Simulation summary

When O_N (site 2 of 8) in triclinic ordered Mg0.75Zn0.25SiN2 (P1) (12.5% O doping) is calculated with DFT (r2SCAN), the a-axis length is 4.991 Å, the lattice constant b is 5.278 Å, the cell length c is 6.557 Å, the mean distance between the dopant and its 2 nearest neighbours is 1.720 Å and the relative change in mean atomic volume is 2.687 %. We ran DFT (PBEsol) on LaNb2Fe9 (C2/m) and found that its a-axis length is 8.371 Å, its lattice constant b is 4.832 Å and its cell length c is 8.321 Å. We ran DFT (r2SCAN) on Sb substituting for V (4-fold site) in Sc2VO5 (I-4) (1 in 5) and found that its a-axis length is 7.790 Å, its cell length c is 14.62 Å, its mean distance between the dopant and its 4 nearest neighbours is 1.888 Å and its relative change in mean atomic volume is 0.913 %. We ran DFT (r2SCAN) on As_S in orthorhombic ordered MgS0.25Te0.75 (Pmn21) (1-in-4 replacement) and found that its a-axis length is 8.952 Å, its lattice constant b is 7.712 Å, its cell length c is 7.183 Å, its mean distance between the dopant and its 4 nearest neighbours is 2.609 Å and its relative change in mean atomic volume is 1.145 %. We ran DFT (r2SCAN) on Te_Se (site 1 of 3) in monoclinic MgSe8Zr4 (C2/m) (1-in-16 replacement) and found that its a-axis length is 13.12 Å, its lattice constant b is 7.570 Å, its cell length c is 9.306 Å, its mean distance between the dopant and its 4 nearest neighbours is 2.915 Å and its relative change in mean atomic volume is 1.578 %. When monoclinic Mo3Re2S10 (Cm) is calculated with r2SCAN+D3(BJ), the a-axis length is 17.80 Å, the lattice constant b is 3.150 Å, the cell length c is 9.614 Å, the calculated density is 6.089 g/cm^3, the mean NN distance is 2.380 Å and the conventional unit cell angle β is 96.97 deg. When monoclinic As3B2In2Sb (Cm) is calculated with DFT (r2SCAN), the a-axis length is 12.94 Å, the lattice constant b is 3.815 Å and the cell length c is 7.030 Å. We ran DFT (r2SCAN) on rhombohedral Hf2N5Ti2V (R-3m) and found that its a-axis length is 3.072 Å and its cell length c is 37.36 Å. When ScAgCr2O8 (I-4m2) is calculated with hybrid DFT (HSE06), the a-axis length is 7.042 Å, the cell length c is 6.058 Å, the calculated density is 4.254 g/cm^3, the mean NN distance is 1.744 Å and the mean interatomic distance between chromium and its 4 nearest neighbouring atoms is 1.636 Å. When rhombohedral Ge3La8Se5 (R-3m) is calculated with DFT (r2SCAN), the a-axis length is 8.765 Å and the cell length c is 21.43 Å. When Se_As in rhombohedral As2BeK4 (R-3m) (1-in-8 replacement) is calculated with DFT (r2SCAN), the a-axis length is 5.732 Å, the cell length c is 25.96 Å, the d_avg (doped site to nearest atom) is 2.058 Å and the relative change in mean atomic volume is 2.425 %. When Sb_Bi in monoclinic BiIO3Te (P21/c) (1-in-4 replacement) is calculated with r2SCAN+D3(BJ), the a-axis length is 9.130 Å, the lattice constant b is 7.143 Å, the cell length c is 7.971 Å, the mean distance between the dopant and its 5 nearest neighbours is 2.333 Å and the relative change in mean atomic volume is 0.025 %.